Simulation summary

Task: estimate the GGA-PBEsol result for Sn2Ge3STe4 (#8).
Answer: volume per atom 28 Å³ per atom

Q: What does GGA-PBEsol give for ScPtAgIn (#216)?
A: The volume per atom is 18 Å³ per atom.

Q: What does HSE06 hybrid DFT give for Sr2ZnSbP (Ima2)?
A: The volume per atom is 29 Å³ per atom.

Task: estimate the PET-OMAD-S (machine-learned potential) result for WMo3C4 (#31).
Answer: volume per atom 10 Å³ per atom

Task: estimate the r2SCAN meta-GGA result for YLu3S3O4 (#38).
Answer: volume per atom 16 Å³ per atom

Task: estimate the GGA-PBEsol result for CaMgF4 (C2/c).
Answer: volume per atom 12 Å³ per atom

Q: What does GGA-PBEsol give for BeZnSnGeP4 (#82)?
A: The volume per atom is 20 Å³ per atom.

Q: What does MACE-MPA-0 (machine-learned potential) give for Mn2Fe5Co (#156)?
A: The volume per atom is 10 Å³ per atom.

Q: What does vdW-DF3-opt1 give for K2SiP2 (#72)?
A: The volume per atom is 26 Å³ per atom.

Q: What does GGA-PBEsol give for Pb6SSe5 (#12)?
A: The volume per atom is 28 Å³ per atom.

Q: What does Stillinger-Weber (force field) give for Cd4HgSeTe4 (#44)?
A: The volume per atom is 33 Å³ per atom.

Q: What does PET-MAD-S 1.6 (machine-learned potential) give for W2IrRh3Al2 (#107)?
A: The volume per atom is 14 Å³ per atom.